Computed values

[HSE] CdCl₂, two-dimensional crystal, biaxial strain ε_∥ = +1%: ionization energy = 8.94 eV
[MS2] Bi5SbSeTe8, sheet, -1% biaxial strain in its plane: ionization energy = 5.24 eV
[HSEsol] NiIBr, sheet (remark: doubtful): ionization energy = 5.97 eV
[GGA-PBE] Mo2SeS3, sheet, -2.4% uniaxial strain along a shortest lattice vector (remark: doubtful): ionization energy = 5.51 eV
[r2SCAN+D3(BJ)] WSeTe, two-dimensional crystal (remark: doubtful): ionization energy = 5.49 eV
[r²SCAN] Ge₂SbScSe₅, two-dimensional crystal (remark: doubtful): ionization energy = 4.85 eV
[r²SCAN] MoSeTe, two-dimensional crystal (remark: doubtful): ionization energy = 4.92 eV
[GGA-PBEsol] GeSe₂, two-dimensional crystal, biaxial strain ε_∥ = +3.2%: ionization energy = 5.87 eV
[HSE06@PBE] ordered Bi₂Se₁.₅S₁.₅, two-dimensional crystal (remark: doubtful): ionization energy = 5.04 eV
[PBE+D3(BJ)] ordered InTe₀.₂₅Se₀.₅S₀.₂₅, two-dimensional crystal (remark: doubtful): ionization energy = 5.91 eV
[PW91] WSSe, sheet (remark: doubtful): ionization energy = 5.13 eV
[GGA-PBEsol] HgBr₂, two-dimensional crystal: ionization energy = 6.92 eV